Simulation summary

compound & space group & system & method & remark & formation energy [eV atom⁻¹] \\
\hline
YLuO3 & R32 & - & r²SCAN & - & -3.87 \\
Mg3Cd3Se4S2 & Cm & - & GGA-PBE & - & -0.96 \\
AgAu4CuSn6 & R3 & - & PET-OMAD-S (machine-learned potential) & - & -0.14 \\
BiSbTe3 & R3m & 2D sheet, 1 layer thick & optB86b-vdW & doubtful: it includes the strain energy of another functional's geometry & -0.10 \\